First-principles data

| Compound | System | Theory | Remark | Result |
|---|---|---|---|---|
| clean Ru(0001) surface | reaction Ru(dmbd)(CO)3 → C9H9O3Ru* + H* (by C-H scission; Ru(dmbd)(CO)3 = tricarbonyl(2,3-dimethylbutadiene)ruthenium) at a full inhibitor layer of butylphosphonic acid (bound by BuPO3H2 → PC4H10O3* + ½ H2; 5.7 per nm²), less one molecule per cell,, at a gas pressure of 10 Pa, in a 1.57 nm² simulation cell | transition-state theory on r²SCAN+rVV10 | not checked against measurements; from a constrained structure, not a true saddle; the reference layer relaxed to a lower form; with estimated vibrations | base-10 logarithm of the Arrhenius A factor for reaction from the adsorbed precursor state in s⁻¹ at 250 °C 11.7; log10[k(250 °C)/s⁻¹] for the adsorbed precursor state reacting -22.3 |
| gas-phase ion-pair formation e⁻ + Si(OEt)4 → Si(OEt)3⁺ + OEt⁻ + e⁻ | - | PBE0-D3(BJ)//ωB97X-D3(BJ) | not checked against measurements | thermochemical threshold E_th(0 K) 9.43 eV |